| compound | symmetry | system | method | remark | result |
|---|---|---|---|---|---|
| ZrSn3Se8 | P-3m1 | sheet, 1 layer | LAK | - | E_vac − E_CBM 5.62 eV |
| (010) monoclinic Ga3P2As surface | Cm, #8 | film thickness 11.7 Å | PBE0@PBE | - | computed direct band gap 2.969 eV |
| monoclinic MgCdZn8Se10 | Pm, #6 | - | PET-OMAD-S (machine-learned potential) | - | aggregate shear-wave velocity VS 2.165 km/s; θD from the mean sound velocity 252.8 K |
| orthorhombic HfTiO4 (hafnium titanate) | Pmc21, #26 | neutral missing oxygen atom (next to 2 Ti), vs. pure elements, 24 atoms/cell | PBE | doubtful: it includes the strain energy of another functional's geometry | formation enthalpy 5.75 eV |
| (11-20) rhombohedral InVC2 surface | R3m, #160 | film thickness 10.2 Å | HSEsol | - | E_vac − E_CBM 3.57 eV |
| trigonal TiTa2Nb3N6 | P3m1, #156 | chlorine atom occupying a nitrogen lattice site (site 5 of 6), doped with 16.7% chlorine | r2SCAN | - | D(E) averaged from about 0.4 eV below to about 0.4 eV above EF 0.352 states/eV per atom |
| orthorhombic CsHClF | Ima2, #46 | selenium atom occupying a chlorine lattice site, 1 in every 8 substituted | PBEsol | - | total spin magnetic moment of the cell 1 μB |
| AlB3N3P | Cm | (010) surface, 4.2 Å film | PET-MAD-S 1.6 (machine-learned potential) | - | surface energy 1.35 J/m^2 |